Q: What does r2SCAN meta-GGA give for Ca3Co4Si4 [I-43m]?
A: The shear modulus is 62.5 GPa, the tensile modulus is 158 GPa, the transverse contraction ratio is 0.27, the mass density is 4.37 g/cm^3, the bulk modulus (K) is 113 GPa and the universal anisotropy index A^U is 0.03.

Q: What does r2SCAN meta-GGA give for double perovskite Gd₂MgIrO₆?
A: The magnetic moment at the Gd site is 6.85 μB and the magnetic moment at the Ir site is -0.45 μB.

Q: What does r2SCAN meta-GGA give for CaIrZnAl [Cmc2₁]?
A: The ρλ product along the least favorable axis is 54.3 ×10⁻¹⁶ Ω m².

Task: estimate the r2SCAN meta-GGA result for Ti₂GaSi [P2₁/m].
Answer: interband imaginary permittivity ε″ at 0.5 eV 30, interband imaginary permittivity ε″ at 0.75 eV 33, interband imaginary permittivity ε″ at 1 eV 28, interband imaginary permittivity ε″ at 1.25 eV 26, interband imaginary permittivity ε″ at 1.5 eV 21 and interband imaginary permittivity ε″ at 2 eV 21

Q: What does r2SCAN meta-GGA give for BaMg6Ga4 [P-6m2]?
A: The position of the reflectivity dip is 740 nm and the reflectivity at the dip is 59 %.

Task: estimate the r2SCAN meta-GGA result for TiCo₆Sn₆ [P6/mmm].
Answer: dNN(Co–Sn) 2.61 angstrom and dNN(Ti–Sn) 2.80 angstrom

Q: What does r2SCAN meta-GGA give for V₄InC₃ [P6₃/mmc]?
A: The average Bader charge of V is 1.39 e, the average Bader charge of In is -0.47 e and the average Bader charge of C is -1.69 e.

Q: What does r2SCAN+rVV10 give for lithium tartrate [C222₁]?
A: The 1s-projected electron count per H site in the occupied bands is 0.5, the occupied H 1s band center relative to the valence band maximum is -5.67 eV, the 2p-projected electron count per C site in the occupied bands is 2.2, the occupied C 2p band center relative to the valence band maximum is -5.48 eV, the 2p-projected electron count per O site in the occupied bands is 4.8 and the occupied O 2p band center relative to the valence band maximum is -3.13 eV.

Q: What does r2SCAN+rVV10 shifted to the HSE06 gap give for C7H11MnN5O7 [P-1]?
A: The n(589 nm) at 40° from the a axis is 1.50, the principal refractive index at 589 nm (axis inclined 45° to c) is 1.71 and the principal refractive index at 589 nm approximately along b* is 1.80.

Task: estimate the r2SCAN+rVV10 result for C30H36Br2N2O4 [P-1].
Answer: Br quadrupolar coupling constant CQ (absolute value) 595 MHz and highest zero-field quadrupole resonance frequency of the Br nuclei 302 MHz

Q: What does r2SCAN meta-GGA give for YCu₄In [F4̄3m]?
A: The interband imaginary permittivity ε″ at 0.5 eV is 0.01, the interband imaginary permittivity ε″ at 0.75 eV is 2.7, the interband imaginary permittivity ε″ at 1 eV is 34, the interband imaginary permittivity ε″ at 1.25 eV is 62, the interband imaginary permittivity ε″ at 1.5 eV is 85 and the interband imaginary permittivity ε″ at 2 eV is 37.

Task: estimate the r2SCAN meta-GGA result for Ba₂Au₄ZnGe₃ [P4̄m2].
Answer: position of the reflectivity dip 690 nm and reflectivity at the dip 52 %

Q: What does r2SCAN meta-GGA give for AgZn₂Ga [R3m]?
A: The Ag 4d projected DOS at the Fermi level (states/eV per Ag atom) is 0.043, the Zn 3d projected DOS at the Fermi level (states/eV per Zn atom) is 0.007, the Ga 4s projected DOS at the Fermi level (states/eV per Ga atom) is 0.096 and the Ga 4p projected DOS at the Fermi level (states/eV per Ga atom) is 0.27.

Task: estimate the HSE06 hybrid DFT result for LaCoTeO₆ [P312].
Answer: theoretical direct band gap 4.49 eV and theoretical band gap with SOC 4.48 eV

Q: What does r2SCAN+rVV10 give for ordered BaTe₀.₇₅Se₀.₂₅ [Cmmm]?
A: The energy above hull (E_hull) is 15 meV per atom, the cohesive energy Ec is 4.56 eV per atom, the mass density is 5.07 g/cm^3 and the spin-orbit-corrected formation energy per atom is -2.164 eV per atom.

Q: What does r2SCAN meta-GGA give for Ni5As [Cmmm]?
A: The magnetic moment is 0.34 μ_B/atom.

Task: estimate the r2SCAN+rVV10 shifted to the HSE06 gap result for PmTeCl [P4/nmm].
Answer: long-wavelength index of refraction 2.86, ε_inf 8.15, index of refraction at 589 nm 3.14, Δn (long-wavelength limit) 0.219, optical birefringence at 589 nm 0.303 and lowest photon energy with direct absorption coefficient α_dir ≥ 1 μm⁻¹ 1.35 eV

Task: estimate the r2SCAN meta-GGA result for barium bismuthate [C2/m].
Answer: absorption cross section per unit volume of a small sphere in water from 400 to 700 nm 13 μm²/μm³ and absorption cross section per unit volume of a small sphere in water from 700 to 1350 nm 12 μm²/μm³

Q: What does r2SCAN meta-GGA give for Co3Rh2Ir4 [C2/m]?
A: The minimum Co–Co interatomic distance is 2.51 angstrom, the dNN(Co–Ir) is 2.55 angstrom, the minimum Ir–Ir interatomic distance is 2.63 angstrom and the dNN(Co–Rh) is 2.64 angstrom.

Task: estimate the r2SCAN meta-GGA result for RhPdGe₂ [Pmc2₁].
Answer: elastic modulus c44 95.3 GPa, elastic modulus c55 90.5 GPa and elastic modulus c66 77.3 GPa

Task: estimate the r2SCAN meta-GGA result for NbV₃W [C2/m].
Answer: saturation magnetic polarisation Js 0.031 T and electron spin polarisation at εF 7 %

Q: What does r2SCAN+rVV10 give for RbSn₃Cl₇ [C2/m]?
A: The occupied Cl 3p band center relative to the valence band maximum is -2.64 eV.

Q: What does r2SCAN meta-GGA give for Mo₆Ni₆C [Fd3̄m]?
A: The 450 nm reflectance is 61 %, the 550 nm reflectance is 61 %, the 633 nm reflectance is 68 % and the 650 nm reflectance is 69 %.

Q: What does r2SCAN meta-GGA give for CrCoIr₆ [P6̄m2] (remark: metallic, and in good metals electrons carry most of the heat)?
A: The bulk/shear modulus ratio is 1.97, the longitudinal speed of sound is 5.21 km s⁻¹, the shear wave velocity is 2.87 km s⁻¹, the average sound speed v_avg is 3.19 km s⁻¹, the θD is 398 K and the lower limit of lattice thermal conductivity is 1.1 W m⁻¹ K⁻¹.

Task: estimate the r2SCAN meta-GGA result for ordered Sr₀.₅Ca₀.₅Au₃ [Pm3̄].
Answer: average Bader charge of Sr 1.40 e, average Bader charge of Ca 1.45 e and average Bader charge of Au -0.47 e

Q: What does r2SCAN + SOC give for NaLaOsO₆ [P312]?
A: The valence-band spin-splitting energy is 14 meV, the spin-orbit-induced spin splitting in the conduction band is 0.00 meV and the spin-splitting parameter α of the conduction band is 0.08 eV Å.

Task: estimate the r2SCAN+rVV10 result for NaMgScCl6 [P-31c].
Answer: theoretical direct band gap 4.42 eV

Task: estimate the r2SCAN+rVV10 result for Ba₂GdCl₇ [P2₁/c].
Answer: effective valence band density of states (300 K) 5.4e+20 cm⁻³, splitting between the top valence band and the next same-spin band 0.00 eV and absolute VBM↑–VBM↓ separation 0.03 eV

Task: estimate the r2SCAN meta-GGA result for La₂Zr₃Zn₂ [R3m].
Answer: shear modulus 31.6 GPa, tensile modulus 81.2 GPa, transverse contraction ratio 0.29, mass density 6.53 g/cm^3, bulk modulus (K) 62.3 GPa and universal anisotropy index A^U 0.55

Task: estimate the r2SCAN + SOC result for Rb₂NaZnCl₅ [Cmc2₁].
Answer: valence-band spin-splitting energy 0.00 meV and spin-orbit-induced spin splitting in the conduction band 0.00 meV

Q: What does r2SCAN meta-GGA give for CaAu2Ga6 [P4/mmm]?
A: The density of states at the Fermi level with spin-orbit coupling is 0.38 per eV per atom.

Q: What does r2SCAN meta-GGA give for Ti6Ge2Si [P-62m]?
A: The 3d-projected electron count per Ti site in the occupied bands is 3.0, the DOS-weighted average of E − EF over occupied Ti 3d states is -1.37 eV, the 4s-projected electron count per Ge site in the occupied bands is 1.4, the DOS-weighted average of E − EF over occupied Ge 4s states is -8.96 eV, the 4p-projected electron count per Ge site in the occupied bands is 3.3 and the DOS-weighted average of E − EF over occupied Ge 4p states is -2.86 eV.